DFT results

zircon-type hafnium silicate, F-Y pair (F_O–Y_Hf), charge +1, spin 1/2, about Cs symmetry, nucleus: Hf with 8 O at 2.04 to 2.27 Å, 2.27 Å from the atom with the most spin by r2SCAN on HSE06 geometries (remark: the isotropic part lacks core polarization) → ¹⁷⁷Hf isotropic hyperfine parameter a_iso -7.95 MHz, ¹⁷⁷Hf anisotropic hyperfine parameter b (A∥ = a + 2b) -0.37 MHz